Simulation summary

- Ni2Ga2Sn [P-3m1]: r2SCAN meta-GGA states at Fermi level with spin-orbit coupling 0.25 per eV per atom
- WFeP [P2_1/m]: r2SCAN meta-GGA states at Fermi level with spin-orbit coupling 0.63 per eV per atom, cohesive energy with spin-orbit coupling 5.44 eV/atom
- Sc6SbAs3P2 [C2/m]: r2SCAN meta-GGA states at Fermi level with spin-orbit coupling 0.13 per eV per atom
- RhSb [P6_3/mmc]: r2SCAN meta-GGA states at Fermi level with spin-orbit coupling 0.44 per eV per atom
- TiTaMnRu [P4mm]: r2SCAN meta-GGA states at Fermi level with spin-orbit coupling 0.20 per eV per atom, cohesive energy with spin-orbit coupling 5.82 eV/atom
- Hf3ZnC2 [P63/mmc]: r2SCAN meta-GGA states at Fermi level with spin-orbit coupling 0.27 per eV per atom, cohesive energy with spin-orbit coupling 6.59 eV/atom
- ScRu2Sn [P4/mmm]: r2SCAN meta-GGA states at Fermi level with spin-orbit coupling 0.48 per eV per atom
- BaIr2Ga2B [P4/mmm]: r2SCAN meta-GGA states at Fermi level with spin-orbit coupling 0.49 per eV per atom
- Pt5AuSi [P4/mmm]: r2SCAN meta-GGA states at Fermi level with spin-orbit coupling 0.57 per eV per atom
- Mg6Pd5Bi [Immm]: r2SCAN meta-GGA states at Fermi level with spin-orbit coupling 0.30 per eV per atom
- Mg14ZnSn [Amm2]: r2SCAN meta-GGA states at Fermi level with spin-orbit coupling 0.39 per eV per atom
- PtAg2Ga8 [C2/m]: r2SCAN meta-GGA states at Fermi level with spin-orbit coupling 0.28 per eV per atom
- Ti2MoPt [Fm-3m]: r2SCAN meta-GGA states at Fermi level with spin-orbit coupling 0.19 per eV per atom
- Ti3InBi5 [P6/mmm]: r2SCAN+rVV10 states at Fermi level with spin-orbit coupling 0.69 per eV per atom
- La4Sb3Te [I4/mmm]: r2SCAN+rVV10 states at Fermi level with spin-orbit coupling 0.29 per eV per atom
- Ta4AlGeC2 [P-6m2]: r2SCAN meta-GGA states at Fermi level with spin-orbit coupling 0.34 per eV per atom
- Y2InPb3 [Cmmm]: r2SCAN meta-GGA states at Fermi level with spin-orbit coupling 0.41 per eV per atom
- La2Pd3PtAs4 [P-4m2]: r2SCAN meta-GGA states at Fermi level with spin-orbit coupling 0.33 per eV per atom
- CeIr3 [P63/mmc]: r2SCAN meta-GGA states at Fermi level with spin-orbit coupling 0.85 per eV per atom
- Fe2SnP [Pmmn]: r2SCAN meta-GGA states at Fermi level with spin-orbit coupling 0.48 per eV per atom
- Y3Pt3InSn2 [Amm2]: r2SCAN meta-GGA states at Fermi level with spin-orbit coupling 0.35 per eV per atom
- La2FeIr4Ge3 [P-4m2]: r2SCAN meta-GGA states at Fermi level with spin-orbit coupling 0.57 per eV per atom
- Au14InSn [P4/mmm]: r2SCAN meta-GGA states at Fermi level with spin-orbit coupling 0.29 per eV per atom
- HfTiAsP [P-3m1]: r2SCAN meta-GGA states at Fermi level with spin-orbit coupling 0.29 per eV per atom